{"formula": "Ag2SiSeTe2", "sg": "Cmc21", "case": "+1.6% biaxial strain in the (100) plane, other dimensions held", "xc": "r²SCAN", "hole mass (harmonic mean over directions) [m_e]": 0.611, "energy relative to the unstrained cell [meV/atom]": 4.508, "mean in-plane stress, positive in tension [GPa]": 1.567}
{"formula": "Pb3HgSSe3", "sg": "#8", "xc": "SG4", "hole mass (harmonic mean over directions) [m_e]": 0.353}
{"formula": "Mg2In2S3Te2", "sg": "#164", "xc": "rev-vdW-DF2", "mean electron effective mass [electron masses]": 0.30}
{"formula": "Ru2Ni6Si3Ge", "sg": "#6", "xc": "r²SCAN", "volume [Å³ per atom]": 11.7}
{"formula": "AgCuAu2Sn2", "sg": "#71", "case": "+2% uniaxial deformation along [100]", "xc": "AM05", "density of states within about 0.2 eV of the Fermi level [states/eV per atom]": 0.339, "energy relative to the unstrained cell [meV/atom]": 0.384, "uniaxial stress, positive in tension [GPa]": 0.303}
{"formula": "CSe2", "sg": "#60", "xc": "r²SCAN+rVV10", "calculated smallest direct gap [eV]": 2.313}
{"formula": "W2TiMoTe8", "sg": "P3m1", "xc": "r²SCAN+rVV10", "volume [Å³ per atom]": 26.3}
{"formula": "BaMo2O4", "sg": "Imma", "xc": "LDA", "largest spin moment on one atom [μB]": 1.441}
{"formula": "C24H10F24N10Rh2", "sg": "#2", "case": "P = 0.5 GPa", "xc": "LDA", "calculated band gap [eV]": 2.29}
{"formula": "Ir5Ni", "sg": "#65", "xc": "OFR2", "density of states within about 0.2 eV of the Fermi level [states/eV per atom]": 1.272}
{"formula": "Hf2ZnAl", "sg": "#38", "xc": "SOGGA", "formation energy [eV per atom]": -0.30}
{"formula": "CsRbPdSi2", "sg": "P3m1", "xc": "SevenNet-0 (machine-learned potential)", "volume [Å³ per atom]": 42.8}
{"formula": "InGaAlSb3", "sg": "P1", "case": "P1 order", "xc": "r²SCAN", "remark": "doubtful: it includes the strain energy of another functional's geometry", "formation energy [eV per atom]": 0.01}
{"formula": "CsScH2P2O8", "sg": "#14", "case": "+1.5% uniaxial deformation along [100]", "xc": "PBEsol", "remark": "doubtful", "mean electron effective mass [electron masses]": 8.62}
{"formula": "Co2Ni2PtAl5", "sg": "#10", "xc": "SevenNet-l3i5 (machine-learned potential)", "formation energy [eV per atom]": -0.72}
{"formula": "La2Pd2Tl", "sg": "#127", "xc": "r²SCAN", "formation energy [eV per atom]": -0.85}